Simulation summary

When an oxygen–hafnium divacancy (V_O–V_Hf) in ferroelectric orthorhombic HfO2 (charge -3, spin 1/2, on the O site with 3 Hf at a mean 2.10 Å, about C1 symmetry, nucleus: O with 4 Hf at 2.11 to 2.30 Å, 2.22 Å from the atom with the most spin) is calculated with r2SCAN on HSE06 geometries (remark: the electron may be partly the host's own; in a test radical the isotropic part was over 25% off the all-electron value), the Fermi contact hyperfine coupling a_iso of ¹⁷O is -25.3 MHz and the ¹⁷O anisotropic HFCC A_aniso (A∥ = A_iso + 2A_aniso) is -5.70 MHz. We ran DFT-r2SCAN on a C interstitial (C_i) in zinc-blende Si0.5Ge0.5 (an ordered alloy, charge +1, C2v symmetry, atom: the defect's C, with 2 Si and 1 Ge as neighbours) and found that its on-site force constant along the stiffest axis (all other atoms fixed) is 28.4 eV/Å², its intermediate principal value of the onsite force-constant tensor Φii (all other atoms clamped) is 20.5 eV/Å² and its smallest eigenvalue of the on-site force-constant matrix with all other atoms held fixed is 3.50 eV/Å². When a Zn atom (bonded to 4 O; 3.99 Å from the defect) at an O vacancy holding one H (charge +1; as H on metal; the missing O was bonded to 2 In and 1 Ga; nearest metals In at 2.1 Å, In at 2.2 Å, Ga at 2.9 Å, Zn at 3.8 Å and Zn at 4.1 Å) in low-density a-InGaZnO4 (ρ = 5.53 g/cm³) is calculated with LAK on r2SCAN geometries (remark: such values missed their lab check; a learned potential made the glass), the C_Q (e²qQ/h) of ⁶⁷Zn is -23.3 MHz. We ran PW6B95-D3(BJ)//ωB97X-D3(BJ) on the gas-phase ligand exchange RuCp2 + AlH3 → RuHCp + AlH2Cp (remark: not checked against measurements; one step's saddle wasn't found in DFT) and found that its H(TS) − ΣH(isolated starting reactants) at 298 K for step 1 of 2 on the singlet path is 63.3 kJ mol⁻¹. We ran DFT-r2SCAN on Ir on the Al site (Ir_Al) in sapphire (Al2O3) (minimum-energy configuration at every charge state) (remark: the supercell may bias an open shell's anisotropy; not checked against measurements) and found that its dE_f/dε_∥ ((001) biaxial strain, tension positive, charge state +1, EF = E_VBM) is -99 meV/% and its strain derivative of the defect formation energy under uniaxial tension along [100], charge state +1, Fermi level at the VBM is -35 meV/%. When TiF* dissociation to Ti* and F* on γ-TiAl(110) with Al termination is calculated with harmonic transition-state theory on optB88-vdW//rev-vdW-DF2 (remark: the same calculation in rev-vdW-DF2 missed its lab check on barriers), the 200 °C forward rate constant, log10(k/s⁻¹) is 1.6, the 300 °C forward rate constant, log10(k/s⁻¹) is 3.4, the 400 °C forward rate constant, log10(k/s⁻¹) is 4.7 and the log10(k_rev/s⁻¹) at 300 °C, per site at unit coverages is 10.5. When the electron-induced heterolytic cleavage CoHCl2 → CoHCl⁺ + Cl⁻ with isomerization of the cation in the gas phase is calculated with CCSD(T)//ωB97X-D3(BJ) (remark: not checked against measurements; spin-contaminated), the thermodynamic energy threshold E_thr at 0 K is 7.99 eV. We ran RPBE//rev-vdW-DF2 on CH3C(CH)CH2 adsorbed on NiAl(110) exposing both Al and Ni atoms (remark: the same calculation in rev-vdW-DF2 missed its lab check) and found that its ΔE_form (ref. CH4(g) and H2(g)) is 5.24 eV. When one Ni atom on free-standing monolayer 1T-HfS2 with two S vacancies, one in each face and as close as they can be (at the transition state for passing through) is calculated with r2SCAN+rVV10 (remark: the spin state depends on the k-mesh), the Hirshfeld atomic spin moment, Ni is 0.02 Bohr magnetons and the N↑ − N↓ is 2 Bohr magnetons. We ran LDA on r2SCAN+rVV10 geometries on a wurtzite AlN(0001) capacitor with short-circuited Pd(111) electrodes (monodomain ferroelectric 8 cation layers thick, fcc Pd constrained to its in-plane lattice, abrupt interfaces) (remark: the same calculation in HSE06 missed its lab check) and found that its φBn at the interface where P points from the electrode into the film is 3.21 eV, its electron Schottky barrier height with polarization pointing toward the interface is 2.83 eV, its hole SBH at the interface on the tail side of the polarization vector is 1.10 eV and its Φp (P pointing toward the interface) is 1.48 eV. We ran rev-vdW-DF2//r2SCAN+rVV10 on a full inhibitor layer of N,N-dimethylaniline (bound by PhNMe2 → C8H10N* + ½ H2) on bare Mo(110) (1.54 nm² cell, 2.0 molecules per nm²) (remark: r2SCAN+rVV10 missed its lab check on layers' densities and losses) and found that its average energy change of the reaction per molecule is -2.81 eV and its reaction energy for refilling the vacancy left by the most weakly bound molecule is -2.41 eV. When gaseous Ru(MeCp) (name: (methylcyclopentadienyl)ruthenium) is calculated with ωB97M-V//ωB97X-D3(BJ), the energy of the relaxed cation relative to the cation at the neutral geometry is -0.11 eV. When a Si vacancy near the interface of SiO2 on 4H-SiC(11-20) (site coordinated to 4 C in the 4H-SiC layer, at a distance of 3.8 Å from interface 2) is calculated with DFT-HSE06 (remark: one site in one model; a metastable level; the defect moves or rebonds away from this site; this method missed its lab check), the thermodynamic charge-state transition energy (+1/-1) measured from the valence band top of 4H-SiC is 2.06 eV. When dissociative electron ionisation of an isolated CFI3 molecule into CI3⁺, atomic fluorine and 2 outgoing electrons is calculated with PBE0-D3(BJ)//ωB97X-D3(BJ), the thermodynamic energy threshold E_thr at 0 K is 11.56 eV. We ran ωB97M-V//r2SCAN+rVV10 on the reaction O-H* + Ru(EtCp)2 → O-Ru(EtCp)* + EtCpH (Ru(EtCp)2 = bis(ethylcyclopentadienyl)ruthenium) at a full inhibitor layer of butyltrihydroxysilane (bound by Si(nBu)(OH)3 → SiC4H11O3* + H*; 2.8 per nm²) on methylated amorphous SiO2 as a model for SiOCH, with 2.8 Si–CH3 nm⁻² and 1.4 OH nm⁻² (surface cell area 1.45 nm²) (remark: not checked against measurements; a higher saddle may lie on the way; a lower path may exist; one patch of a glass that a learned potential made; the slab may have a lower form) and found that its TS energy relative to separated reactants is 3.10 eV, its activation barrier from the adsorbed state is 4.01 eV and its ETS(inhibited) − ETS(uninhibited), each at its best site is 1.66 eV. When an isolated system of one neutral lithium atom and one neutral titanium atom (lab energies for Li on stationary Ti, classical scattering off the repulsive wall of the lowest electronic state found) is calculated with scalar-relativistic r2SCAN (remark: not checked against measurements), the nuclear stopping cross-section Sn(E) at E = 114 eV is 40.7 eV Å², the nuclear stopping cross-section Sn(E) at E = 343 eV is 57.1 eV Å², the nuclear stopping cross-section Sn(E) at E = 1145 eV is 74.4 eV Å² and the nuclear stopping cross-section Sn(E) at E = 3435 eV is 78.3 eV Å². When Co(NH3)3(OH)⁺ (aq) (tetrahedral, quartet) is calculated with B3LYP-D4/C-PCM with no outer waters, the oxygen–hydrogen bond length for the most positive hydrogen is 0.968 angstrom, the E_ZPE is 331.4 kJ mol⁻¹ and the coordination number of Co is 4. We ran DD-PBE0 on an interstitial O2 molecule in amorphous In-Ga-Zn oxide (In:Ga:Zn = 5:1:3) (void-adjacent site where it sits as triplet O2 in charge state 0, neither O bonded to a metal, EF at the CBM, relative to O2 gas) (remark: a learned potential made the glass; not checked against measurements, and a related check on crystals missed; without dispersion; one site in one model) and found that its E^f (q = 0) is 0.82 eV and its E^f (q = -1) is 0.09 eV. When a vacancy–Si defect pair (V_C–Si_C) in 4H-SiC (4H polytype, charge -1, spin 1/2, on the quasi-cubic site of C and the quasi-cubic site of C, about C1 symmetry, nucleus: Si with 4 C at 1.89 to 1.90 Å, 6.07 Å from the atom with the most spin) is calculated with DD-PBE0 on HSE06 geometries (remark: the isotropic part lacks core polarization), the ²⁹Si Fermi contact term is -21.9 MHz and the b(²⁹Si) (A∥ = a + 2b) is -2.95 MHz. We ran ωB97M-V/SMD//B3LYP-D4 on the wet-etch reaction in which liquid water breaks the Si-Si bond of silicon modeled as a Si(OH)3-SiH3 cluster (alt. to lowest path found, associative mechanism, pure H₂O, 4 additional explicit H₂O) (remark: this method missed its lab check) and found that its Gibbs free energy barrier at 25 °C (largest rise from the reactants or any preceding minimum) is 96.1 kJ mol⁻¹. We ran ωB97M-V//ωB97X-D3(BJ) on rearranged MoHCl4⁺ → MoHCl3 + Cl⁺ (gas phase) (remark: not checked against measurements) and found that its energy of dissociation at 0 K is 7.10 eV. When the aqueous reaction HF + H6O9Si3 (SMILES O[Si]1(O)O[Si](O)(O)O[Si](O)(O)O1) → Si(OH)3(OSi(OH)2(OSiF(OH)2)) (pure water as a continuum only, non-dissociated solutes at 1 mol/L) is calculated with DLPNO-CCSD(T)/CBS//B3LYP-D4 plus ωB97M-V/SMD solvation (remark: checked against only a few measurements; the continuum hydrates HF too weakly), the G(products) − G(reactants) at 25 °C is -16.3 kJ mol⁻¹. When Mg and Ta co-doped wurtzite AlN (16.7% and 8.33% of cation sites, respectively) ((0001) film, -3% biaxial strain, one Al36Mg8Ta4N48 SQS) is calculated with r2SCAN+rVV10, the CN_eff(N) is 3.9 and the mean interatomic distance from N to its bonded neighbors is 1.892 angstrom. When one Sb atom on free-standing graphene with a six-atom hole (one ring) (where it lands, in a periodic sheet of 66 atoms) is calculated with r2SCAN+rVV10, the adatom-side work function is 4.48 eV. We ran RPBE//rev-vdW-DF2 on the reaction Ru(C6H6)(chd)* → Ru(cyclo[CCHCHCHCHCH])(chd)* + H* on Ru(0001) precovered with 3.8 NH per nm² (1.59 nm² cell, chd: 1,3-cyclohexadiene) (remark: the reactant is unbound in this method, so this means little) and found that its activation energy from the adsorbed reactant is 0.47 eV. When the reaction WO(Cp)* → WO* + (Cp)* on W(110) is calculated with harmonic transition-state theory on rev-vdW-DF2 (remark: this method missed its lab check on barriers), the 200 °C forward rate constant, log10(k/s⁻¹) is 3.7, the 300 °C forward rate constant, log10(k/s⁻¹) is 5.2, the 400 °C forward rate constant, log10(k/s⁻¹) is 6.2 and the log10(k_rev/s⁻¹) at 300 °C, per site at unit coverages is 8.3. We ran optB88-vdW//rev-vdW-DF2 on adsorbed SiCl4 on the Ru/Si-terminated (110) surface of CsCl-type RuSi (remark: the same calculation in rev-vdW-DF2 missed its lab check on binding energies) and found that its Gibbs free energy change on adsorption (harmonic) at 200 °C and 10 Pa is 0.66 eV, its Gibbs free energy change on adsorption (harmonic) at 300 °C and 10 Pa is 0.89 eV and its Gibbs free energy change on adsorption (harmonic) at 400 °C and 10 Pa is 1.12 eV. When an O atom (bonded to 1 In, 1 Ga and 2 Zn; 3.76 Å from the defect) at interstitial H (charge -1; as a hydroxyl; nearest metals Zn at 2.4 Å, Zn at 2.6 Å, In at 2.7 Å, In at 2.7 Å and Zn at 2.8 Å) in a-In–Ga–Zn–O with cation ratio In:Ga:Zn = 2:1:3 is calculated with DFT-r2SCAN (remark: not checked against measurements; a learned potential made the glass; it may ionize in a larger cell; metals trap two of the electrons, and in HSE06 such forms are almost never as stable as charge +1; includes a lasting rearrangement of the glass; without the cell's charged background, about 0.2 eV higher per unit of positive charge; with the core hole its sign may differ), the O 1s BE shift (initial state only) vs. mean O BE of the defect-free film is 0.46 eV and the initial-state ΔBE(O 1s) vs. the same atom without the defect is -0.17 eV. When the W_Ti defect 1.0 Å beneath the Si-terminated (111) surface of C54-TiSi2 (axes chosen so that a < b < c) is calculated with r2SCAN+rVV10 on rescaled rev-vdW-DF2 geometries (remark: the same calculation in rev-vdW-DF2 missed its lab check on pure metals; the clean surface is partly reconstructed), the substitution energy of W for Ti relative to bulk W and bulk Ti is 0.84 eV and the segregation energy relative to the equivalent site 4.7 Å below the surface (negative if this site is favored) is 0.02 eV. We ran r2SCAN+rVV10 on HF/hexagonal La2O3(0001) (clean) (coverage 0.83 per nm², reacted: split into F (on La) and H (on O), 1 F-H bond opened) and found that its total Bader charge of the atoms originally in the adsorbate is -0.26 e and its adsorption-induced change in vacuum level, ΔE_vac is -0.05 eV. When an As vacancy (V_As) in aluminum arsenide (AlAs) (minimum-energy configuration at every charge state) is calculated with DFT-r2SCAN (remark: not checked against measurements), the (3+/1+) thermodynamic transition level above the valence band edge is 0.06 eV, the ∂(ε(+3/+1) − E_VBM)/∂P is -93 meV/GPa and the pressure dependence of the (+3/+1) level depth below EC, d(EC − ET)/dP is 74 meV/GPa. We ran DFT-PBEsol on Al0.67Sc0.33N:Y (4.17 cat%), layered hexagonal structure with the layers fixed flat (fully relaxed Al30Sc16Y2N48 supercell, one special quasi-random structure) (remark: not checked against measurements) and found that its E − Ewz is 51.8 meV per formula unit.